Calculated properties

| crystal | symmetry | case | theory | remark | calculated energy band gap [eV] | experimental value |
|---|---|---|---|---|---|---|
| InGeAsS | P3m1, no. 156 | - | CAM-B3LYP | - | 3.4 | - |
| CuIn2AsTe2 | I-4m2 | - | DFT (r2SCAN) | doubtful: the gap is so narrow that the bands may be crossed or inverted | 0.1 | - |
| LaFeSi2 | C2/m, no. 12 | - | DFT (LDA) | - | 0.0 | - |
| Ca3Sr3As4P2 | P-62m, no. 189 | - | hybrid DFT (HSE06) | - | 0.4 | - |
| ZnAl2SnN4 | I-4, no. 82 | - | WC | - | 1.7 | - |
| AlB2-type CrB2 | - | +2.25% shear, axes [1-100] and [11-20] | hybrid DFT (HSE06) | - | 0.0 | unstrained CrB2 (P6/mmm): band gap 0 eV (a metal, no gap) |
| ZnSiAs2 | Pna21, no. 33 | - | B1WC | - | 1.8 | ZnSiAs2 (chalcopyrite, I-42d): band gap 1.7 eV (298 K) |
| ordered Ga1.5Al0.5NSb | Cmm2, no. 35 | cell parameters taken from Ga3AlN2As2 | hybrid DFT (HSE06) | - | 0.0 | - |
| CsRbCd2Bi2 | P4mm | - | DFT (PBEsol) | - | 0.0 | - |
| BaSI | Immm, no. 71 | - | sX-LDA | - | 2.8 | - |
| Ga3AsSb2 | P-3m1, no. 164 | cell parameters taken from In3AsSb2 | hybrid DFT (HSE06) | - | 0.0 | - |
| KVBr5Cl | Imm2 | - | hybrid DFT (HSE06) | - | 1.5 | - |